First-principles data

Crystal; System; Method; Remark; Result
(100) germanium with a 2×1 dimer reconstruction and every dimer atom singly H-terminated; etch step (*Ge)2(*GeH)GeCl + HF(g) → (*Ge)2GeClF + *GeH2 (HF breaking the Ge-Ge dimer bond), 1.28 nm² slab model; HSE06-D3(BJ)//r2SCAN+rVV10 with a ωB97M-V cluster correction; r2SCAN+rVV10 missed its lab check on barriers; "activation energy Ea with respect to the adsorbed reactant state 1.63 eV; ΔETS vs. isolated reactants 1.31 eV; reverse activation barrier 1.79 eV"
clean rutile GeO₂(110) surface; "etch step *GeF + HF(g) → *GeF-F + H (on 1 O) (HF splitting its H-F bond; once the site has reacted with 1 HF), 1.07 nm² slab model"; r2SCAN+rVV10; "not checked against measurements; a higher saddle may lie on the way; other bonds change too; sensitive to the slab's thickness"; "activation energy Ea with respect to the adsorbed reactant state 1.34 eV; ΔETS vs. isolated reactants 0.38 eV; reverse activation barrier 0.26 eV"
4H-SiC(0001̄) with single-bilayer steps and hydrogen passivation everywhere but the reaction site; reaction H(g) + CH3* → CH4(g) (abstraction by a radical) at a surface Si atom at a step's edge, Si-H at a neighbouring site, 2.62 nm² periodic surface cell; ωB97M-V//r2SCAN+rVV10 with a CCSD(T) cluster correction; r2SCAN+rVV10 missed its lab check on barriers; "energy barrier measured from the adsorbed state 1.05 eV; energy of the transition state above the separated reactants 1.05 eV; Eb,rev referenced to the adsorbed products 2.19 eV; Ea,overall incl. desorption (largest energy increase from any state to a later one) 1.05 eV"
clean InP(111)A-2×2; "reaction Ga(CH3)3(g) → Ga(CH3)2* + CH3* (dissociative adsorption; Ga(CH3)2 goes to the P atom and CH3 to the In atom) at two bonded surface atoms (bare In and bare P), 1.80 nm² cell"; r2SCAN+rVV10; this method missed its lab check on barriers; "energy barrier measured from the adsorbed state 0.15 eV; energy of the transition state above the separated reactants -0.69 eV; barrier for the reverse reaction 0.67 eV; overall reaction barrier, maximum energy rise from any state to a subsequent state 0.15 eV"
six-coordinated surface site of ScF₃(100); ligand transfer F* + AlCl(CH3)2 → CH3* + AlFCl(CH3), which hands CH3 to a top Sc atom (originally bonded to 6 F), A = 1.62 nm² per surface cell; r2SCAN+rVV10; "this method missed its lab check on barriers; a higher saddle may lie on the way"; "reaction barrier with respect to the path's starting point 0.65 eV; ΔETS (relative to the separated reactants) -1.70 eV; reverse barrier (from the adsorbed state) 0.69 eV"
hydroxylated α-cristobalite SiO₂(101) (single silanols, 4.9 OH/nm²); reaction O-H* + Nb(NtBu)(NEt2)3 → O-Nb(NtBu)(NEt2)2* + HNEt2 (first ligand exchange), lateral cell size 1.63 nm²; r2SCAN+rVV10; "this method missed its lab check on barriers; no saddle was found; the barrier from the intact adsorbed state is unknown"; "E_act, referenced to the start of the path 0.00 eV; overall ΔE‡ including the desorption step (greatest rise from any state to any that follows it) 0.45 eV"
otherwise clean Si(001)-2×1 with its in-plane lattice constant strained by −1.5%; "reaction SiH2Cl* → SiH2* + Cl* (decomposition of an adsorbed fragment; the group's Cl moves to a surface Si atom that is three or more bonds from its site, and its Si atom bonds to a surface Si atom that is two bonds from its site) at the two atoms of one dimer (Si-SiH2Cl and Si-Cl), lateral cell area of 2.29 nm²"; rev-vdW-DF2//r2SCAN+rVV10; "r2SCAN+rVV10 missed its lab check on barriers; a state with two lone dangling bonds may have a lower, spin-polarized form; the reference surface relaxed to a lower form"; "activation energy Ea 0.42 eV; barrier for the reverse reaction 0.67 eV"
bare wurtzite ZnO(10-10); reaction ZrCl4 → ZrCl3* + Cl* (dissociative adsorption), lateral cell size 1.34 nm²; r2SCAN+rVV10; this method missed its lab check on barriers; "reaction barrier with respect to the adsorbed initial state 0.40 eV; ΔETS (vs. separated reactants) -3.77 eV; activation energy of the backward reaction 0.08 eV"
amorphous GeSe2; reaction Ge-Se + H2O → Ge-OH + H-Se of one molecule with one Ge-Se bond, at the bond with the lowest transition state found; rev-vdW-DF2 on r2SCAN+rVV10 geometries; "barely checked against measurements; a learned potential made the glass; probably about 0.2 eV too low, to judge by coupled cluster on molecules"; activation energy Ea from the lowest-energy pre-reaction state at the bond 0.56 eV
H-terminated diamond(001)-(2×1); reaction H* + H* → H2(g) (recombinative desorption) at the two atoms of one dimer (C-H and C-H), lateral cell area of 1.01 nm²; HSE06-D3(BJ)//r2SCAN+rVV10; "r2SCAN+rVV10 missed its lab check on barriers; a spin crossing wasn't calculated; its electronic state is in doubt; the saddle may be that of another motion"; "activation barrier, largest rise from a minimum to a saddle 4.70 eV; E_rev‡, largest minimum-to-saddle rise 0.80 eV"
Si0.5Ge0.5(100)-(2×1), with one Cl on each dimer atom; "etch step (*Ge)(*Si)GeCl2 + Cl(g) → (*Si)GeCl3 + *Ge• (Cl• breaking the Ge-Ge back bond; once the site has reacted with 1 Cl2), at a site where one Ge atom starts bonded to Cl at 2.18, Cl at 2.27, Si at 2.44, Ge at 2.53 Å, 1.22 nm² cell"; HSE06-D3(BJ)//r2SCAN+rVV10; "this method missed its lab check on barriers; includes the strain of a crowded layer; one random arrangement of the alloy; semilocal DFT tends to lower or remove radicals' barriers; the saddle may be that of another motion"; "energy barrier from the adsorbed state 0.17 eV; reverse activation barrier, Ea,rev 1.83 eV"
OH-functionalized amorphous InGaZnO₄ (6.9 groups/nm²); reaction O-H* + GaCl3 → O-GaCl2* + HCl (first ligand exchange), lateral cell size 1.16 nm²; rev-vdW-DF2//r2SCAN+rVV10; "r2SCAN+rVV10 missed its lab check on barriers; one patch of a glass that a learned potential made"; "reaction barrier with respect to the adsorbed initial state 1.15 eV; ΔETS (vs. separated reactants) -0.86 eV; reverse energy barrier starting from an intermediate 0.28 eV; overall ΔE‡ including the desorption step (greatest rise from any state to any that follows it) 1.30 eV"
a-LaAlO₃; reaction La-O + H2 → La-H + H-O of one molecule with one La-O bond, for cleavage of one typical La–O bond of length 2.5 Å, La center bound to 8 O, departing O bound to 1 Al and 3 La, angles at O of 92°, 98° and 104° to the bond; PBE0-D3(BJ) on r2SCAN+rVV10 geometries; "barely checked against measurements; a learned potential made the glass; other bonds change too; probably about 0.2 eV too low, to judge by coupled cluster on molecules; the search is unsure in glasses with a metal; includes the molecule's move from another atom, where it may react more easily; leaves out any barrier to the bond's final parting"; activation energy Ea from the lowest-energy pre-reaction state at the bond 0.69 eV
β-Si₃N₄(0001) substrate with reactive-site densities of 6.0 NH₂/nm² and 6.0 NH/nm²; reaction Ni(CO)4 → Ni(CO)3* + CO (neutral ligand's displacement), lateral cell area of 1.50 nm²; RPBE//r2SCAN+rVV10; not checked against measurements; "energy barrier measured from the adsorbed state 1.15 eV; energy of the transition state above the separated reactants 1.38 eV; Eb,rev referenced to the adsorbed products 0.24 eV; Ea,overall incl. desorption (largest energy increase from any state to a later one) 1.38 eV"
clean (111) surface of Al; reaction CoCp(CO)2 → Co(C5H5)(CO)* + CO* (dissociative adsorption), lateral cell area of 1.10 nm²; r2SCAN+rVV10; "this method missed its lab check on barriers; a higher saddle may lie on the way"; "energy barrier measured from the adsorbed state 1.07 eV; energy of the transition state above the separated reactants -0.26 eV; barrier for the reverse reaction 0.32 eV"
H-passivated InN(0001), except at the reaction site; "reaction NH3(g) + Cl* → NH2* + HCl(g) (exchange with a surface group; the molecule's H atom bonds to the surface group's Cl atom, and the rest of the molecule stays on the surface) at a surface In atom, 0.75 ML H coverage, H on an adjacent In, 1.30 nm² surface cell"; HSE06-D3(BJ)//r2SCAN+rVV10; "not checked against measurements; a lower path may exist; no saddle was found"; energy barrier measured from the adsorbed state 2.69 eV
non-crystalline Si₂N₂O with functional groups at areal densities of 1.7 nm⁻² (NH₂), 3.4 nm⁻² (OH) and 3.4 nm⁻² (NH); "etch step (*O)2Si(OH)2 + H2O(g) → (*O)Si(OH)3 + *OH (H2O breaking the Si-O back bond; once the site has reacted with 1 H2O), initial d(Si-O) = 1.60, 1.63, 1.63, 1.63 Å at the reacting Si, 1.60 Å bond broken, cell area 1.18 nm²"; HSE06-D3(BJ)//r2SCAN+rVV10; "r2SCAN+rVV10 missed its lab check on barriers; its edge-sharing tetrahedra may be unusually reactive; one patch of a glass that a learned potential made; one site of one small amorphous model; the surface is metastable, as it has a lower form"; "activation energy Ea with respect to the adsorbed reactant state 1.64 eV; ΔETS vs. isolated reactants 0.88 eV; reverse activation barrier 1.53 eV"
a-Si:H with C_H = 10 at.% (simulation cell: H₁₂Si₁₀₈); reaction Si-H + HCl → Si-Cl + H2 of one molecule with one Si-H bond, single 1.49 Å Si–H bond, a low-TS choice, attacked Si with r(Si–H) = 1.49 Å and r(Si–Si) = 2.40, 2.44, 2.47 Å, leaving H linked to 1 Si; rev-vdW-DF2 on r2SCAN+rVV10 geometries; "barely checked against measurements; a learned potential made the glass; other bonds change too; probably about 0.2 eV too low, to judge by coupled cluster on molecules; the highest of 2 saddles; a higher saddle may lie on the way"; activation energy Ea from the lowest-energy pre-reaction state at the bond 0.90 eV
O-precovered W(110) (θ_O = 0.5 ML, threefold hollow, 2×1); "etch step *W + *OH + HBr(g) → *W-Br + H2O(g) (HBr turning OH into H2O; once the site has reacted with 1 HBr), A = 1.13 nm² per surface cell"; r2SCAN+rVV10; "not checked against measurements; a barrierless path may exist; a higher saddle may lie on the way; a lower path may exist; other bonds change too; the saddle covers only a later part of the step; the saddle covers only part of the step"; "energy barrier from the adsorbed state 0.32 eV; ΔETS (relative to the separated reactants) -0.22 eV; reverse barrier height referenced to the adsorbed products 1.08 eV; Ea,overall (largest rise from any state to a later one, incl. desorption) 0.73 eV"
a-Hf₂Si₂O₅N₂; reaction Hf-O + NH3 → Hf-NH2 + H-O of one molecule with one Hf-O bond, for cleavage of one 2.02 Å bond selected for a low transition-state energy, where the attacked Hf has 6 O neighbors and the departing O has 2 Hf neighbors, with an Hf–O–Hf angle of 104°; rev-vdW-DF2 on r2SCAN+rVV10 geometries; "barely checked against measurements; a learned potential made the glass; other bonds change too; probably about 0.2 eV too low, to judge by coupled cluster on molecules; the search is unsure in glasses with a metal; includes the molecule's move from another atom, where it may react more easily"; activation energy Ea from the lowest-energy pre-reaction state at the bond 0.39 eV
Pt(111)-(2×2)-O, 0.25 ML in fcc hollows; reaction Pt(MeCp)Me3 → C9H15Pt* + H* (dissociative adsorption), lateral cell area of 1.07 nm²; rev-vdW-DF2//r2SCAN+rVV10; "r2SCAN+rVV10 missed its lab check on barriers; its electronic state is in doubt"; "energy barrier measured from the adsorbed state 1.07 eV; energy of the transition state above the separated reactants 0.00 eV; barrier for the reverse reaction 0.48 eV; overall reaction barrier, maximum energy rise from any state to a subsequent state 1.07 eV"
fluorinated α-phase Al₂O₃(0001) with 15.3 F per square nanometre; "ligand transfer F* + AlCl(CH3)2 → CH3* + AlFCl(CH3), which hands CH3 to a top Al atom (originally bonded to 3 O and 3 F; already with 1 CH3 in place of as many F), A = 1.37 nm² per surface cell"; HSE06-D3(BJ)//r2SCAN+rVV10; "r2SCAN+rVV10 missed its lab check on barriers; a lower path may exist; a surface atom is also pulled from its site; other bonds change too"; "energy barrier from the adsorbed state 1.90 eV; ΔETS (relative to the separated reactants) 1.33 eV; reverse barrier height referenced to the adsorbed products 0.93 eV"
amorphous La2O3; reaction La-O + H2O → La-OH + H-O of one molecule with one La-O bond, at the bond with the lowest transition state found; rev-vdW-DF2 on r2SCAN+rVV10 geometries; "barely checked against measurements; a learned potential made the glass; probably about 0.2 eV too low, to judge by coupled cluster on molecules; the search is unsure in glasses with a metal; the molecule may have easier ways to react; the attacked bond doesn't fully break"; activation energy Ea from the lowest-energy pre-reaction state at the bond 0.04 eV
clean GaN(101̄0) surface; "reaction PH3(g) → PH2* + H* (dissociative adsorption; PH2 goes to the Ga atom and H to the N atom) at two bonded surface atoms (bare Ga and bare N), lateral cell area of 1.32 nm²"; r2SCAN+rVV10; this method missed its lab check on barriers; "energy barrier measured from the adsorbed state 0.85 eV; energy of the transition state above the separated reactants -0.19 eV; barrier for the reverse reaction 2.19 eV"